Calculated properties

HSE run on AlGaIn₄N₆ [P3m1], neutral N vacancy defect (site 6 of 6), 36-site supercell (remark: doubtful) finished: total magnetization of the cell = 0.500 Bohr magnetons, largest local magnetic moment (spin contribution) = 0.049 Bohr magnetons
revTPSS run on beta-Si₃N₄, neutral Si vacancy defect, 28-site supercell finished: total magnetization of the cell = 4 Bohr magnetons, largest local magnetic moment (spin contribution) = 0.690 Bohr magnetons